DFT results

Q: What does r²SCAN+rVV10 give for the point defect Ga$_\text{W}$ in 2H-tungsten(IV) selenide?
A: The gallium Bader net charge at a total defect charge of 0 is 1.07 e, the gallium Bader net charge at a total defect charge of -2 is 1.10 e and the gallium Bader net charge at a total defect charge of -3 is 1.10 e.

Q: What does r2SCAN give for the point defect Ga$_\text{Sn}$ in tetragonal rutile tin(IV) oxide?
A: The gallium Bader net charge at a total defect charge of +1 is 2.04 e and the gallium Bader net charge at a total defect charge of -1 is 2.05 e.

Q: What does r2SCAN give for the point defect Ga$_\text{Zr}$ in ordered Hf$_{0.5}$Zr$_{0.5}$O$_2$ [Cmmm] (remark: this charge state isn't settled)?
A: The gallium Bader net charge at a total defect charge of -3 is 1.14 e.

Task: estimate the r2SCAN result for the point defect Ga$_\text{Ta}$ in LiNbO3-type lithium metatantalate.
Answer: gallium Bader net charge at a total defect charge of +4 1.97 e, gallium Bader net charge at a total defect charge of +3 1.97 e and gallium Bader net charge at a total defect charge of -2 2.05 e

Task: estimate the r2SCAN result for the point defect Ga$_\text{Si}$ in zinc-blende Ge$_{0.5}$Si$_{0.5}$.
Answer: gallium Bader net charge at a total defect charge of -1 0.35 e

Task: estimate the r2SCAN result for the point defect Ga$_\text{C}$ in C (carbon) [Fd$\bar{3}$m] (remark: this charge state isn't settled).
Answer: gallium Bader net charge at a total defect charge of +1 1.34 e

Q: What does r²SCAN+rVV10 give for a top Ga atom (originally bonded to 5 F) carrying 3 Cl (the surface has 3 F fewer) on a-GaF$_3$ (simulation cell with a 1.39 nm² cross-section parallel to the surface) (remark: one site of one small amorphous model)?
A: The Bader charge of the Ga atom is 1.86 e, the Σq_Bader over the ligands is -1.60 e, the outward atomic displacement of Ga is 0.22 Å, the shortest gallium–surface bond length is 1.84 Å and the remaining back-bond count of the Ga atom to the surface is 2.

Q: What does r²SCAN+rVV10 give for a top Ga atom (originally bonded to 3 O) carrying 3 Cl and 1 CO (the surface has 3 H on its O atoms) on pristine β-Ga$_2$O$_3$(010) (simulation cell with a 1.37 nm² cross-section parallel to the surface) (remark: a state may be metastable; the surface is metastable, as it has a lower form)?
A: The Bader charge of the Ga atom is 1.82 e, the Σq_Bader over the ligands is -1.82 e, the outward atomic displacement of Ga is 2.04 Å, the shortest gallium–surface bond length is 1.86 Å and the remaining back-bond count of the Ga atom to the surface is 2.

Task: estimate the r2SCAN result for Ga on Sc's site in cubic Sc2O3 [Ia-3] (on the 8a site with 6 O neighbours at a mean 2.12 Å).
Answer: gallium Bader net charge at a total defect charge of 0 2.00 e and gallium Bader net charge at a total defect charge of -2 0.78 e

Task: estimate the r2SCAN result for the point defect Ga$_\text{B}$ in Al$_7$BN$_8$ [Cm] (ordered alloy) (remark: may be far off, from a poor partition).
Answer: gallium Bader net charge at a total defect charge of 0 1.67 e